DFT results

When Au on a lattice site (Au_Ge) in 2H-germanium (sublattice concentration 1/48) is calculated with HSE, the calculated ε(lowest unoccupied) − ε(highest occupied) is 0.000 eV. When Pd4W(10-11) surface in R-3m, no. 166 (4.8-Å-thick slab) is calculated with HSE12s, the density of states within about 0.2 eV of the Fermi energy is 0.691 states/eV per atom. When a B-on-N substitution (B_N) (site 1 of 3) in WNb3CN3 in P3m1, no. 156 (sublattice concentration 1/12) is calculated with SOGGA (remark: doubtful: it includes the strain energy of another functional's geometry), the substitutional energy is 3.36 eV. When MgCa5S6(010) surface in C2/m, no. 12 (11.8-Å-thick slab) is calculated with r²SCAN, the electron affinity is 1.73 eV. When Pd14NbTi in Cmmm, no. 65 is calculated with N12, the atomic volume is 14.9 A^3/atom. We ran GGA-PBEsol on MnCr2V(110) surface in F-43m, no. 216 (6.0-Å-thick slab) (remark: doubtful) and found that its density of states within about 0.2 eV of the Fermi energy is 1.111 states/eV per atom, its spin polarisation of the electronic states near the Fermi level is -6.85 % and its maximum site-projected spin moment is 1.351 μB. When a P-on-Ge substitution (P_Ge) in chalcopyrite magnesium germanium arsenide (sublattice concentration 1/8) is calculated with r²SCAN, the cell parameter a is 5.964 Å, the c-axis lattice parameter is 11.09 Å, the ⟨dNN⟩ (dopant site, 4-fold coordination) is 2.414 Å and the change in cell volume per atom is -0.049 %. We ran MACE-MPA-0 (machine-learned potential) on BaGeP2 in I-42d, no. 122 and found that its ΔEf is -0.58 eV atom⁻¹.